HSE06 ΔSCF on r2SCAN geometries run on amorphous oxide of In and Ga in the atomic ratio 1:2, defect-free, quenched sample 5 (remark: such values missed their lab check; a learned potential made the glass) finished: change in the mean O 1s − In 3d binding energy difference relative to crystalline In2O3 = 0.06 eV, Δ(ΔBE) vs. crystalline β-Ga2O3 (mean O 1s BE minus mean Ga 2p BE) = -0.29 eV